1. NbC(100)/ML ZrSe₂ contact: r2SCAN+rVV10 with HSE06 band edges (remark: this method failed a lab check: a barrier's change between two contacts, against spectra) n-type Schottky barrier 0.222 eV, p-type Schottky barrier 0.82 eV
2. ScPd₃(111) on a CaPtF₆(011̄2) substrate: r2SCAN+rVV10 (remark: this method failed a lab check: work of separation) ideal work of separation 2.62 J/m2